DFT results

gas-phase dissociative electron attachment e⁻ + ZrCl3(NEt2) → ZrCl2(NEt2) + Cl⁻; B2GP-PLYP-D3(BJ)//ωB97X-D3(BJ) (remark: not checked against measurements); Eth (thermochemical, 0 K) 1.59 eV
bare NiSi(010), in the setting Pnma, whose b is the shortest axis, surface Si atom (bonded to H, 4 Ni and Si; 0.1 Å above the adsorbate-free surface's top heavy atom; one of 2 alike) beside reacted Si2H6 (split into H4Si2 (on Ni) and 2 × H (on Si)), coverage 0.89 per nm²; PBEsol ΔSCF on r2SCAN+rVV10 geometries (remark: its lab check passed, but had no case like this; the thin slab distorts; the surface is metastable, as it has a lower form; other products may be lower); Si 2p3/2 core-level binding energy (CLBE, Fermi-level reference, aligned to one measured peak) 99.38 eV; ΔBE(Si 2p3/2) vs. the substrate peak -0.38 eV
Zn0.67Mg0.33O:Y with compensating cation vacancies, layered hexagonal with the layers fixed flat, cation-site fractions 4.17% Y and 2.08% vacant, fully relaxed Zn29Mg16Y2O48 supercell, one special quasi-random structure; r2SCAN+rVV10; CN_eff(O) 4.5; mean bond length at O sites 2.039 Å
α-Al2O3, scandium on the aluminum site (ScAl), using elemental reference phases for the atomic chemical potentials; r2SCAN with HSE06 band edges (remark: not checked against measurements); formation energy for EF in the middle of the band gap -0.34 eV; preferred defect charge q with the electron chemical potential at mid-gap 0.00 e
c-Si, carbon-vacancy complex (CSi–VSi), defect charge +1, point group C3v; RPBE at r2SCAN's lattice; average distance between the defect C and its 3 neighbouring Si atoms in a supercell of 64 lattice sites sampled at a single k-point 1.919 Å
C dangling bond (backed by three Si) near the interface of nitrided SiO2 on 4H-SiC(11-20), 0.7 Å into the 4H-SiC from interface 2, total charge 0, reaction: C• + H2 → C-H + H; HISS (remark: one path at one site in one model; the same calculation in HSE06 missed its lab check); initial-state energy relative to the isolated neutral dangling bond and gas-phase H2 0.03 eV; energy at the top of the minimum-energy path relative to the unreacted neutral dangling bond and isolated H2 0.68 eV; energy of the reaction-path end point relative to the neutral dangling bond and H2 at infinite separation 0.08 eV; reaction energy ΔEr with non-interacting reactants and non-interacting products 0.05 eV
isolated neutral Cu–Nb atom pair, lowest-energy electronic solution found, vs. two non-interacting atoms; scalar-relativistic r2SCAN (remark: not checked against measurements); interatomic potential at 0.7 Å 553.9 eV; interatomic potential at 0.8 Å 315.0 eV; interatomic potential at 0.9 Å 187.8 eV; interatomic potential at 1 Å 115.3 eV; interatomic potential at 1.1 Å 71.52 eV; interatomic potential at 1.2 Å 44.33 eV
the gas-phase reaction V(OtBu)4 → V(OH)(OtBu)3 + Me2C=CH2; transition-state theory on r2SCAN-D4//ωB97M-V (remark: not checked against measurements); log10 of the high-pressure-limit rate constant in s⁻¹ at 200 °C -6.8; log10 of the high-pressure-limit rate constant in s⁻¹ at 300 °C -3.0; log10 of the high-pressure-limit rate constant in s⁻¹ at 400 °C -0.4